Computed values

At the HSE level, a Ge-for-Si substitution (site 1 of 2) in CaLaAg₄Si₄ (space group P4/mmm) (1 in 16) shows a DOS within ~0.4 eV of E_F of 0.227 states/eV per atom. At the HSE level, a Cd-for-In substitution in Sc₂InSe (space group P6₃/mmc) (1 in 8) shows a DOS within ~0.4 eV of E_F of 0.469 states/eV per atom. According to optB86b-vdW, Ta₂Ge (space group I4/mcm) has a DOS within ~0.4 eV of E_F of 0.612 states/eV per atom. At the WC level, Au substituting for Sn in L12 Pt3Sn (space group Pm-3m) (1 in 8) shows a DOS within ~0.4 eV of E_F of 0.512 states/eV per atom. According to LDA, a Si-for-As substitution in Ti₄N₂AsSb (space group P-6m2) (1 in 4) has a DOS within ~0.4 eV of E_F of 0.554 states/eV per atom. At the SCAN+rVV10 level, Si substituting for Ge in Sc3ZnAl3Ge2 (space group P31m) (1 in 6) shows a DOS within ~0.4 eV of E_F of 0.444 states/eV per atom. At the GGA-PBEsol level, Ti substituting for Sc (next to 2 Cu and 10 Si) in Sc2CuSi3 (space group Fmmm) (1 in 12) shows a DOS within ~0.4 eV of E_F of 0.349 states/eV per atom. At the rev-vdW-DF2 level, a neutral native Te interstitial in ZrPdTe₄ (space group P-3m1) (24-atom cell) shows a DOS within ~0.4 eV of E_F of 0.519 states/eV per atom. According to HSE, a neutral Hf-site vacancy (next to 12 Al and 4 Hf) in Hf₃NbAl₈ (space group R3m) (48-atom cell) has a DOS within ~0.4 eV of E_F of 0.340 states/eV per atom. According to v2-sregTM, S substituting for Te (3-fold site) in hexagonal Sb2Te (space group P-3m1) (1 in 12) (remark: doubtful) has a DOS within ~0.4 eV of E_F of 0.161 states/eV per atom. At the MS-B86bl level, a Se-for-Te substitution (3-fold site) in Cr₄VTe₈ (space group P-3m1) (1 in 16) shows a DOS within ~0.4 eV of E_F of 0.420 states/eV per atom, an electron spin polarization in an energy window around E_F of 60.53 %, a M_tot per cell of 26.88 μB and a max. atomic spin moment m_s of 3.291 μB. At the HSE level, YAg8Al4 (space group C2/m) shows a DOS within ~0.4 eV of E_F of 0.287 states/eV per atom. According to vdW-DF2, a neutral Ge-site vacancy (next to 1 Ni and 6 Pt) in RuPt₄NiGe₄ (space group Amm2) (30-atom cell) has a DOS within ~0.4 eV of E_F of 0.469 states/eV per atom. According to r2SCAN+D3(BJ), a P-for-Te substitution (site 1 of 3) in TiPt₂Se₃Te₃ (space group P3m1) (1 in 12) has a DOS within ~0.4 eV of E_F of 0.403 states/eV per atom, an electron spin polarization in an energy window around E_F of 33.89 %, a M_tot per cell of 1.429 μB and a max. atomic spin moment m_s of 0.423 μB. At the HISS level, neutral Pt on the Rh site in Mo₂RhPt (space group P4/mmm) (32-atom cell) shows a DOS within ~0.4 eV of E_F of 0.458 states/eV per atom. At the r²SCAN level, a Mn-for-Sc substitution in ScCoNiGa (space group F-43m) (1 in 8) shows a DOS within ~0.4 eV of E_F of 0.311 states/eV per atom, an electron spin polarization in an energy window around E_F of 55.21 %, a M_tot per cell of 12.3 μB and a max. atomic spin moment m_s of 3.348 μB. According to GGA-PBEsol, HfZr6N7 (space group I4/mmm) has a DOS within ~0.4 eV of E_F of 0.315 states/eV per atom. At the r²SCAN level, an As-for-Ge substitution (site 2 of 2) in IrPd₃Ge₂Si₂ (space group Pm) (25% As) shows a DOS within ~0.4 eV of E_F of 0.267 states/eV per atom. According to HSE, TiZr₈ (space group P6/mmm) has a DOS within ~0.4 eV of E_F of 0.721 states/eV per atom. According to GGA-PBEsol, a Ta-for-Zr substitution in Zr₂PdAl₃ (space group R-3m) (1 in 8) has a DOS within ~0.4 eV of E_F of 0.845 states/eV per atom. At the r²SCAN level, Nb substituting for Ti in TiRuAl5 (space group P4/mmm) (1 in 4) shows a DOS within ~0.4 eV of E_F of 0.393 states/eV per atom. At the LDA level, a neutral Al vacancy in TiGaAl (space group I41/amd) (24-atom cell) shows a DOS within ~0.4 eV of E_F of 0.516 states/eV per atom. At the HISS level, a W-for-Mo substitution in beta-Mn-type Mo₃Al₂C (1 in 12) (remark: doubtful: the cells may differ in a second way, such as a distortion that only some of them made, so their differences needn't come from the stated change) shows a DOS within ~0.4 eV of E_F of 0.408 states/eV per atom. According to BEEF-vdW, Bi2Te3-type indium(III) telluride has a DOS within ~0.4 eV of E_F of 0.371 states/eV per atom. At the r2SCAN+rVV10 level, Nb₂MoSe₂Te₄ (space group P3m1) shows a DOS within ~0.4 eV of E_F of 0.596 states/eV per atom. At the HSE level, Cr₄AgZnTe₅Se₃ (space group Cm) shows a DOS within ~0.4 eV of E_F of 0.223 states/eV per atom, an electron spin polarization in an energy window around E_F of 18.74 % and a max. atomic spin moment m_s of 3.282 μB. According to LDA, Cs₂PdCuCl₆ (space group I4/mmm) has a DOS within ~0.4 eV of E_F of 0.379 states/eV per atom. At the r²SCAN level, neutral In on the Au site (site 3 of 7) in Au₁₂CuIn₃ (space group Amm2) (32-atom cell) shows a DOS within ~0.4 eV of E_F of 0.290 states/eV per atom. According to GAM, a Ru-for-Ti substitution in C54-titanium disilicide (1 in 12) has a DOS within ~0.4 eV of E_F of 0.316 states/eV per atom. According to GGA-PBEsol, neutral interstitial B in Ti₃Cu (space group Pm-3n) (32-atom cell) has a DOS within ~0.4 eV of E_F of 1.122 states/eV per atom. According to LDA, Au6Si (space group P4/mmm) has a DOS within ~0.4 eV of E_F of 0.316 states/eV per atom. According to BEEF-vdW, a Pb-for-In substitution (site 2 of 3) in Ba₂Pd₃AgIn₄ (space group C222) (1 in 12) has a DOS within ~0.4 eV of E_F of 0.593 states/eV per atom.